With DFT (r2SCAN), we obtain for RbCa2O6I in R-3, no. 148 a density of 4.094 g/cm³, a mean distance to the nearest neighbour of 2.060 Å, a lattice constant a of 6.116 Å, a lattice constant c of 14.59 Å and a mean distance from Ca to its 6 nearest neighbours of 2.388 Å.
Calculations on the Cr-Pt compound CrPt4 in I4/m, no. 87 with DFT (r2SCAN) (remark: not the ground state) yield a formation energy of -0.2 eV/atom.
With DFT-PBEsol, we obtain for the Mg-Au-In compound Mg2AuIn in P4/mmm, no. 123 an elastic constant C13 of 64.65 GPa, an elastic constant C33 of 74.50 GPa, an elastic constant C44 of 32.20 GPa, a Drude plasma energy (mean over directions) of 8.786 eV, a Drude plasma energy (in the basal plane) of 8.575 eV and a Drude plasma energy (along c) of 9.195 eV.
With EAM (force field), we obtain for the Pt-Pd-Co compound PtPdCo4 in F-43m, no. 216 a volume of 12 Å³/atom.
With HSE12, we obtain for the copper manganese arsenide CuMnAs in P4/nmm, no. 129 (biaxially strained by -2% in the (001) plane) (remark: not the ground state; doubtful: it relaxed to a cell whose proportions differ from the given one's by over 8%) a magnetic moment of 1.6 μB/atom.
With vdW-DF2, we obtain for Zr2HfTi3O2 in Imm2 a volume of 16 Å³/atom.
Calculations on RbLi2PBr6 in R-3, no. 148 with optB88-vdW yield a lowest optical phonon at the zone centre (negative if imaginary) of 49.67 cm⁻¹.
With hybrid DFT (HSE06), we obtain for the titanium oxide TiO3 in R-3c, no. 167 (same cell size and shape as IrO3) a magnetic moment of 0.5 μB/atom.